{"formula": "KBaSb", "sg": "P63/mmc", "xc": "LDA", "E_form [eV/atom]": -0.96}
{"formula": "AgCu3Al4", "sg": "Cmmm", "xc": "vdW-DF3-opt1", "density of states N(E) averaged over approximately E_F ± 0.2 eV [states/eV per atom]": 0.270}
{"formula": "ordered Zn0.25Hg0.75S", "sg": "Amm2", "xc": "LDA", "remark": "without LO-TO splitting", "highest phonon wavenumber at q = 0 (without LO–TO splitting) [1/cm]": 313}
{"formula": "Ca4ZnO5", "sg": "I4", "case": "shear strain of +1.8% between the [001] and [110] directions", "xc": "MACE-MPA-0+D3(BJ) (machine-learned potential)", "remark": "without LO-TO splitting", "highest phonon wavenumber at q = 0 (without LO–TO splitting) [1/cm]": 441}
{"formula": "ordered Mg0.25Cd0.25Zn0.5O", "sg": "Cmmm", "case": "shear strain of +0.75% between the [010] and [001] directions", "xc": "vdW-DF2", "strain energy [meV per atom]": -0.118, "tangential stress [GPa]": -0.138}
{"formula": "LaPbSbO6", "sg": "P312", "xc": "r²SCAN", "average electron effective mass [m_e]": 0.51}
{"formula": "LaMnFeSi2", "sg": "I-4m2", "xc": "PBEsol+DMFT", "maximum dynamically screened moment of a d shell in the paramagnetic state [μ_B]": 2.954, "instantaneous d-shell moment (maximum over sites) [μ_B]": 3.257}
{"formula": "Nb2MoCo", "sg": "P4/mmm", "case": "+2.4% strain applied along the [001] axis", "xc": "r²SCAN", "minimum optical phonon frequency ω_min at the Γ point (imaginary modes negative) [1/cm]": 110.5}